DFT results

[HSE06] ferroelectric orthorhombic hafnium oxide, Si on the Hf site adjacent to Al on the Hf site (Si_{Hf}–Al_{Hf}), in its lowest form at each charge (remark: not checked against measurements): lowest of the three principal elastic dipole components, charge -3, Fermi level pinned to the VBM (positive = lattice dilation) = 2.6 eV, elastic dipole P_mid (intermediate eigenvalue, positive for outward expansion of the crystal), charge -3, E_F = VBM = 14.0 eV, largest elastic dipole eigenvalue at charge -3, Fermi energy at the valence-band maximum (positive if the lattice expands) = 24.2 eV
[HSE06] zircon-type hafnium silicate, P on the Si site adjacent to P on the Si site (P_{Si}–P_{Si}), in its lowest form at each charge (remark: the pair may not be bound; not checked against measurements): lowest of the three principal elastic dipole components, charge +2, Fermi level pinned to the VBM (positive = lattice dilation) = -10.2 eV, elastic dipole P_mid (intermediate eigenvalue, positive for outward expansion of the crystal), charge +2, E_F = VBM = -2.4 eV, largest elastic dipole eigenvalue at charge +2, Fermi energy at the valence-band maximum (positive if the lattice expands) = -2.2 eV
[HSE06] alpha-Al2O3 (R-3c), interstitial Ag, in its lowest form at each charge (remark: the same atoms are lower as another defect; the supercell may bias an open shell's anisotropy; not checked against measurements): lowest of the three principal elastic dipole components, charge +3, Fermi level pinned to the VBM (positive = lattice dilation) = 19.9 eV, elastic dipole P_mid (intermediate eigenvalue, positive for outward expansion of the crystal), charge +3, E_F = VBM = 19.9 eV, largest elastic dipole eigenvalue at charge +3, Fermi energy at the valence-band maximum (positive if the lattice expands) = 58.0 eV
[r2SCAN] 4H-silicon carbide (P6_3mc), F interstitial defect adjacent to Ga on the Si site (F_{i}–Ga_{Si}), in its lowest form at each charge (remark: the pair may not be bound; not checked against measurements): lowest of the three principal elastic dipole components, charge -2, Fermi level pinned to the VBM (positive = lattice dilation) = 15.6 eV, elastic dipole P_mid (intermediate eigenvalue, positive for outward expansion of the crystal), charge -2, E_F = VBM = 17.2 eV, largest elastic dipole eigenvalue at charge -2, Fermi energy at the valence-band maximum (positive if the lattice expands) = 24.7 eV
[DD-r2SCAN] silicon, Li interstitial defect adjacent to a substitutional Pt dopant (Li_{i}–Pt_{Si}), in its lowest form at each charge (remark: the spin is unsure): lowest of the three principal elastic dipole components, charge -1, Fermi level pinned to the VBM (positive = lattice dilation) = 0.1 eV, elastic dipole P_mid (intermediate eigenvalue, positive for outward expansion of the crystal), charge -1, E_F = VBM = 0.6 eV, largest elastic dipole eigenvalue at charge -1, Fermi energy at the valence-band maximum (positive if the lattice expands) = 8.2 eV
[r2SCAN] HfZrO4 (Pc), Sr on Hf's site next to a vacancy of O, an ordered alloy, in its lowest form at each charge (remark: the supercell may bias an open shell's anisotropy; not checked against measurements): lowest of the three principal elastic dipole components, charge -1, Fermi level pinned to the VBM (positive = lattice dilation) = 10.0 eV, elastic dipole P_mid (intermediate eigenvalue, positive for outward expansion of the crystal), charge -1, E_F = VBM = 13.5 eV, largest elastic dipole eigenvalue at charge -1, Fermi energy at the valence-band maximum (positive if the lattice expands) = 16.3 eV
[r2SCAN] baddeleyite (zirconia), Nb on the Zr site adjacent to F on the O site (Nb_{Zr}–F_{O}), in its lowest form at each charge (remark: the pair may not be bound; not checked against measurements): lowest of the three principal elastic dipole components, charge +2, Fermi level pinned to the VBM (positive = lattice dilation) = -10.9 eV, elastic dipole P_mid (intermediate eigenvalue, positive for outward expansion of the crystal), charge +2, E_F = VBM = -1.4 eV, largest elastic dipole eigenvalue at charge +2, Fermi energy at the valence-band maximum (positive if the lattice expands) = -0.3 eV
[r2SCAN] aluminum nitride, N vacancy adjacent to Be on the Al site (V_{N}–Be_{Al}), in its lowest form at each charge (remark: not checked against measurements): lowest eigenvalue of the elastic dipole tensor in charge state 0 (positive for lattice expansion) = -9.1 eV, middle principal value of the elastic dipole tensor P_ij at q = 0 (positive = expands the crystal) = -9.0 eV, elastic dipole tensor, max. principal value (q = 0, > 0 for expansion) = -0.7 eV
[PBEsol] tetragonal germanium dioxide, Br interstitial defect (Br_{i}), in the lowest form on its migration path (remark: not checked against measurements): lowest of the three principal elastic dipole components, charge +1, Fermi level pinned to the VBM (positive = lattice dilation) = 28.2 eV, elastic dipole P_mid (intermediate eigenvalue, positive for outward expansion of the crystal), charge +1, E_F = VBM = 37.7 eV, largest elastic dipole eigenvalue at charge +1, Fermi energy at the valence-band maximum (positive if the lattice expands) = 42.4 eV
[r2SCAN] β-Ga2O3 (C2/m), Hf on Ga's site next to interstitial O, in its lowest form at each charge (remark: the pair may not be bound; the supercell may bias an open shell's anisotropy; not checked against measurements): lowest of the three principal elastic dipole components, charge +2, Fermi level pinned to the VBM (positive = lattice dilation) = 12.9 eV, elastic dipole P_mid (intermediate eigenvalue, positive for outward expansion of the crystal), charge +2, E_F = VBM = 17.8 eV, largest elastic dipole eigenvalue at charge +2, Fermi energy at the valence-band maximum (positive if the lattice expands) = 21.3 eV
[HSE06] gallium arsenide, Ni on the Ga site (Ni_{Ga}), in its lowest form at each charge: lowest of the three principal elastic dipole components, charge -1, Fermi level pinned to the VBM (positive = lattice dilation) = -3.2 eV, elastic dipole P_mid (intermediate eigenvalue, positive for outward expansion of the crystal), charge -1, E_F = VBM = -3.2 eV, largest elastic dipole eigenvalue at charge -1, Fermi energy at the valence-band maximum (positive if the lattice expands) = 1.0 eV
[r2SCAN] alpha-quartz silica (P3_221), F interstitial defect adjacent to S on the O site (F_{i}–S_{O}), in its lowest form at each charge (remark: not checked against measurements): lowest of the three principal elastic dipole components, charge -1, Fermi level pinned to the VBM (positive = lattice dilation) = 7.0 eV, elastic dipole P_mid (intermediate eigenvalue, positive for outward expansion of the crystal), charge -1, E_F = VBM = 9.1 eV, largest elastic dipole eigenvalue at charge -1, Fermi energy at the valence-band maximum (positive if the lattice expands) = 13.2 eV
[HSE06] zinc oxide, Ga on the Zn site adjacent to Ag on the Zn site (Ga_{Zn}–Ag_{Zn}), in its lowest form at each charge (remark: not checked against measurements): lowest of the three principal elastic dipole components, charge +1, Fermi level pinned to the VBM (positive = lattice dilation) = 3.0 eV, elastic dipole P_mid (intermediate eigenvalue, positive for outward expansion of the crystal), charge +1, E_F = VBM = 6.6 eV, largest elastic dipole eigenvalue at charge +1, Fermi energy at the valence-band maximum (positive if the lattice expands) = 10.1 eV
[HSE06] wurtzite GaN (P63mc), Sc on Ga's site next to a vacancy of N, in its lowest form at each charge (remark: not checked against measurements): lowest eigenvalue of the elastic dipole tensor in charge state 0 (positive for lattice expansion) = -1.5 eV, middle principal value of the elastic dipole tensor P_ij at q = 0 (positive = expands the crystal) = 2.4 eV, elastic dipole tensor, max. principal value (q = 0, > 0 for expansion) = 8.1 eV
[r2SCAN] bixbyite yttrium oxide, Ge on the Y site adjacent to Ge on the Y site (Ge_{Y}–Ge_{Y}), in its lowest form at each charge (remark: not checked against measurements): lowest eigenvalue of the elastic dipole tensor in charge state 0 (positive for lattice expansion) = -8.8 eV, middle principal value of the elastic dipole tensor P_ij at q = 0 (positive = expands the crystal) = -4.8 eV, elastic dipole tensor, max. principal value (q = 0, > 0 for expansion) = -2.9 eV
[HSE06] hexagonal lanthanum oxide, O self-interstitial adjacent to Hf on the La site (O_{i}–Hf_{La}), in its lowest form at each charge (remark: not checked against measurements): lowest of the three principal elastic dipole components, charge -1, Fermi level pinned to the VBM (positive = lattice dilation) = 1.6 eV, elastic dipole P_mid (intermediate eigenvalue, positive for outward expansion of the crystal), charge -1, E_F = VBM = 1.6 eV, largest elastic dipole eigenvalue at charge -1, Fermi energy at the valence-band maximum (positive if the lattice expands) = 8.0 eV